Calculated properties

Calculations on CrB-type YGe (structure optimized with r2SCAN, axes chosen so that b > a > c) with r2SCAN + Boltzmann transport with a constant relaxation time (remark: this method missed its lab check on Hall coefficients for a constant mean free path; a component's sign depends on the scattering that is assumed; so anisotropic that a polycrystal's value can lie far from the mean) yield an ordinary Hall coefficient R$_{0}$ at 295 K in a weak field parallel to a (negative for electron-like carriers) of -0.012 ×10⁻¹⁰ m³/C, an ordinary R$_{H}$ (B ∥ b, B → 0, 295 K) of 6.23 ×10⁻¹⁰ m³/C, an ordinary part of the weak-field Hall coefficient at 295 K for H//c (R$_{H}$ < 0 if electron-like) of 8.50 ×10⁻¹⁰ m³/C and a directionally averaged low-field Hall coefficient R$_{0}$ at T = 295 K of 4.91 ×10⁻¹⁰ m³/C.
Calculations on tetragonal Pt$_{5}$AgSi (platinum silver silicide) (P4/mmm, tetragonal) (cell and coordinates from the r²SCAN meta-GGA) with r2SCAN + Boltzmann transport with a constant mean free path (remark: this method missed its lab check; the mean Hall coefficient's sign depends on the scattering that is assumed; may not be converged; the bands' parts of the mean Hall coefficient nearly cancel, so unequal scattering could change even its sign) yield an ordinary Hall coefficient R$_{0}$ at 295 K in a weak field parallel to a (negative for electron-like carriers) of 0.622 ×10⁻¹⁰ m³/C, an ordinary part of the weak-field Hall coefficient at 295 K for H//c (R$_{H}$ < 0 if electron-like) of 0.356 ×10⁻¹⁰ m³/C and a directionally averaged low-field Hall coefficient R$_{0}$ at T = 295 K of 0.534 ×10⁻¹⁰ m³/C.